1. the reaction Al(CH2CHCH2)Cl* → AlCl* + CH2CHCH2* on Al-terminated NiAl(100): r2SCAN+rVV10//rev-vdW-DF2 (remark: the same calculation in rev-vdW-DF2 missed its lab check; the saddle has no imaginary mode on a rigid slab; the barrier may be too low, as DFT didn't follow the whole path) intrinsic activation energy of the surface step, from the adsorbed reactant 0.26 eV
2. HfF4(-111), reaction Hf(CH3)* + F* + CH4(g) → Hf(CH3)2* + HF(g) at a top Hf atom (originally bonded to 6 F), 1.78 nm² supercell: HSE06-D3(BJ)//r2SCAN+rVV10 (remark: not checked against measurements) reaction energy for uptake of the ligand 2.33 eV
3. interstitially incorporated C close to where the Al2O3 film meets the 4H-SiC(0001) substrate, d = 0.5 Å into a-Al2O3, interface 2 (4H-SiC C face, (000-1)), 1C+3Si bonded at charge +2, 2Al+1C+1Si bonded at charge -4: TASK (remark: one site in one model; includes a wider rearrangement of the stack; its depth differs with its charge; the same calculation in HSE06 missed its lab check) Et − Ev (+2/0), 4H-SiC 0.49 eV
4. orthorhombic Hf0.5Zr0.5O2(100) film on an amorphous SiO2 substrate, O atom (bonded to 1 Al at 1.74 Å and 1 Zr at 1.89 Å with an angle of 126°; bonded to the added Al; 0.5 Å into the orthorhombic Hf0.5Zr0.5O2 from the interface) at an O vacancy with 2 Al in place of Hf and Zr beside it (charge -2; 1.0 Å into the orthorhombic Hf0.5Zr0.5O2 from the interface) in a stack: PBEsol ΔSCF on HSE06 geometries (remark: atoms' shifts narrowly missed their lab check; one small model of the interface; the alloy is an ordered stand-in) EB(O 1s, with defect) − EB(O 1s, same atom without defect) -0.56 eV, initial-state contribution to the O 1s core-level shift relative to the same atom without the defect -0.91 eV, final-state (screening) contribution to the O 1s binding energy shift relative to the same atom in the defect-free structure 0.35 eV
5. amorphous oxide with a metal composition of In:Ga:Zn = 3:1:1, In atom (bonded to 6 O; 3.64 Å from the defect) at an O vacancy (charge +2; the missing O was bonded to 3 In and 1 Zn; nearest metals In at 2.5 Å, In at 2.6 Å, Zn at 2.7 Å, In at 2.9 Å and In at 3.4 Å): DFT-r2SCAN (remark: not checked against measurements; a learned potential made the glass; without the cell's charged background, about 0.2 eV higher per unit of positive charge; with the core hole its sign may differ) initial-state In 1s core-level shift (CLS) from the mean In binding energy in the defect-free film 0.11 eV, initial-state contribution to the In 1s binding energy shift, referenced to the same atom with no defect present 0.32 eV
6. m-HfO2(-111) surface without adsorbates, band of the rock of CH3 bonded to N (the 2nd highest in wavenumber of 3 such; one mode per cell) at the reacting site after the step SiMe2(NMe2)2 → SiMe2(NMe2)* + NMe2*, 1.3 nm² surface cell: r2SCAN+rVV10 (remark: not checked against measurements; the product may have lower forms) IR intensity per cell from the dynamic dipole normal to the surface 0.7 km/mol
7. α-cristobalite SiO2(101) with 4.9 single silanols per nm², band of the O-H stretch of hydrogen-bonded OH bonded to Si (one mode per cell) at the reacting site after the step O-H* + HfCl4 → O-HfCl3* + HCl, 1.6 nm² cell: rev-vdW-DF2 (remark: the product may have lower forms) average bond length for the stretching mode 0.981 Å
8. the reaction HCOOH* → COOH* + H* on Ru(0001) precovered with 1.3 cod per nm², 1.59 nm² cell, cod: 1,5-cyclooctadiene: r2SCAN+rVV10//rev-vdW-DF2 (remark: not checked against measurements) reaction energy at infinite separation of the adsorbed species -1.12 eV
9. SiH3(NMe2) adsorbed on 4H-SiC(000-1), with one H on each top C atom, adsorbed as the whole molecule, 1.02 per square nanometre: HSE06-D3//r2SCAN+rVV10 (remark: not checked against measurements) E_slab+ads − E_slab − E_ads,free -0.52 eV
10. Si3N4 on polar GaN surfaces, N atom (bonded to 3 Si at 1.70 to 1.78 Å; 1.8 Å from the defect's centre; 3.7 Å into the amorphous Si3N4 from the interface at the N face (000-1) of GaN) at a Si dangling bond (backed by three N) (charge 0; spin moment 1 μB; 5.1 Å into the amorphous Si3N4 from the interface at the N face (000-1) of GaN) in a stack: PBEsol ΔSCF on HSE06 geometries (remark: atoms' shifts narrowly missed their lab check; one small model of the interface; the mean of any spin-split line) EB(N 1s, with defect) − EB(N 1s, same atom without defect) -0.06 eV
11. oxidation of the Ge–Si bond in the SiGe cluster model Ge(SiH3)2(OH)-SiH3 by ClO⁻ in water, microsolvated by 3 additional H2O, c(etchant) = 1 mol/L, oxidation in multiple steps: r2SCAN-D4/SMD//B3LYP-D4 (remark: this method missed its lab check; only the oxidant's O transfer was searched, and its Cl transfer may be much faster; ωB97M-V's barriers for Ge and SiGe are far above those from measured etch rates) Gibbs free energy barrier at 25 °C (largest rise from the reactants or any preceding minimum) 33.9 kJ mol⁻¹, log10(k_Eyring/s⁻¹) per bond at 25 °C with 1 mol/L etchant 6.9
12. adsorbed CH2CH2OH on Mo(110) with preadsorbed (CH3)3CN at 2.9 per nm², supercell area of 1.75 nm²: rev-vdW-DF2 minimum bond length from adsorbed-species carbon to surface molybdenum 2.28 Å, minimum bond length from adsorbed-species hydrogen to surface molybdenum 2.06 Å, minimum bond length from adsorbed-species oxygen to surface molybdenum 2.31 Å, maximum C–H bond distance in the adsorbate 1.13 Å, C–C bond distance in the adsorbate 1.50 Å, r(C–O) within the adsorbate 1.49 Å